With GGA-PBEsol, we obtain for Al$_{2}$BiAsTe$_{4}$ (space group P2/m) a S-wave velocity of the polycrystalline material of 1.643 km/s and a θ$_{D}$ from the mean sound velocity of 184.4 K.
Calculations on RuIn$_{3}$ (space group P4$_{2}$/mnm) (-1% biaxial strain in the (110) plane) with r²SCAN yield a volume per atom of 22 Å³/atom.
Calculations on YPdP (space group F-43m) with r²SCAN yield a volume per atom of 20 Å³/atom.
Calculations on SiGe5P8 (space group Cc) with rev-vdW-DF2 yield a computed energy gap of 0.6 eV.
Calculations on Ti$_{2}$TaC$_{2}$ (space group C2/c) with r2SCAN+SOC yield a volume per atom of 12 Å³/atom.
With rMS-RPBEl, we obtain for LiTiNO (space group P-6m2) (on the lattice of LiHfNO) a computed minimum vertical band gap of 0.707 eV.
With GGA-PBEsol, we obtain for L12 CrPt$_{3}$ (+2.25% biaxial strain in the (110) plane) a lowest zone-center optical phonon frequency (negative if imaginary) of 110.7 cm-1.
With r²SCAN, we obtain for La$_{4}$NAsSb$_{2}$ (space group P2/m) (remark: without LO-TO splitting) a highest-frequency Γ mode without LO–TO splitting of 232 cm-1.
Calculations on ordered YTa$_{0.5}$Nb$_{0.5}$Se$_{4}$ (space group C2) with GGA-PBEsol yield a θ$_{D}$ from the mean sound velocity of 244.9 K.
With HSE, we obtain for CaZn$_{2}$Sn (space group Fm-3m) a formation energy per atom of -0.2 eV/atom.
With HSE, we obtain for Ge3SnS3Se (space group R3m) (remark: doubtful: it relaxed to a cell whose proportions differ from the given one's by over 8%) a volume per atom of 23 Å³/atom.
With GGA-PBEsol, we obtain for ordered In$_{0.75}$Ga$_{0.25}$Te (space group Cmcm) a computed energy gap of 0.0 eV.
With r²SCAN, we obtain for BaCa$_{2}$SeO$_{6}$ (space group R-3) (-1% biaxial strain in the (0001) plane) a computed energy gap of 3.3 eV.
With BEEF-vdW, we obtain for ScHfSnN (space group P-6m2) a mean density of states in a window of roughly ±0.2 eV centred on E$_{F}$ of 0.362 states/eV per atom.
With HSE, we obtain for BaHfTe3 (space group R-3c) a computed energy gap of 0.5 eV.
Calculations on Ga$_{4}$Al$_{2}$BP$_{7}$ (space group R3m) with GGA-PBEsol (remark: without LO-TO splitting) yield a highest-frequency Γ mode without LO–TO splitting of 717 cm-1.